Calculated properties

DD-r2SCAN + one-dimensional multiphonon theory with HSE06 coupling gives substitutional Ba on the Hf site in monoclinic HfO2 (overall spin moment 0 μB when the defect charge is 0, 1 μB when it is -1) (remark: one charge is never the lowest (negative U); the host also self-traps holes; from an extrapolated curve; other routes probably dominate; such values missed their lab check badly, and real capture can be far faster) a σ_p(T = 300 K) for direct multiphonon capture of a hole at a defect of charge -1 of 3e-15 cm². r2SCAN + one-dimensional multiphonon theory with HSE06 coupling gives the N self-interstitial in β-Si3N4 in P63/m (N↑ − N↓ equivalent to 1 μB at q = 0 and 0 μB at q = -1, higher-lying local minimum at q = 0) (remark: such values missed their lab check badly, and real capture can be far faster) an electron capture cross section by direct multiphonon emission at 300 K for the defect in charge state 0 of 3e-23 cm². r2SCAN + one-dimensional multiphonon theory with HSE06 coupling gives substitutional Sb on the N site in hexagonal GaN (overall spin moment 2 μB when the defect charge is +2, 1 μB when it is +1) (remark: the spin is unsure; such values missed their lab check badly, and real capture can be far faster) a σ_p(T = 300 K) for direct multiphonon capture of a hole at a defect of charge +1 of 1.9e-17 cm². r2SCAN + one-dimensional multiphonon theory with HSE06 coupling gives a Rh interstitial defect in 4H-SiC in P63mc (overall spin moment 1 μB when the defect charge is +2, 2 μB when it is +1) (remark: the spin is unsure; the carrier changes its orbital on the way; from an extrapolated curve; such values missed their lab check badly, and real capture can be far faster) a σ_p(T = 300 K) for direct multiphonon capture of a hole at a defect of charge +1 of 1.5e-18 cm². r2SCAN + one-dimensional multiphonon theory with HSE06 coupling gives substitutional Te in diamond cubic Si in Fd-3m (overall spin moment 1 μB when the defect charge is +1, 0 μB when it is 0) (remark: other routes probably dominate; such values missed their lab check badly, and real capture can be far faster) an electron capture cross section by direct multiphonon emission at 300 K for the defect in charge state +1 of 8.4e-15 cm². r2SCAN + one-dimensional multiphonon theory with HSE06 coupling predicts that a vacancy of O in InGaZnO4 in P2/m (with its cations ordered, on the O site with 3 In + 1 Zn neighbours at a mean 2.12 Å, net spin 0 μB at charge +2 and 1 μB at charge +1, in a metastable form at charge +2) (remark: one charge is never the lowest (negative U); from an extrapolated curve; near or past the s-wave limit, so it only shows fast capture; such values missed their lab check badly, and real capture can be far faster) has an electron capture cross section by direct multiphonon emission at 300 K for the defect in charge state +2 of 1.2e-13 cm².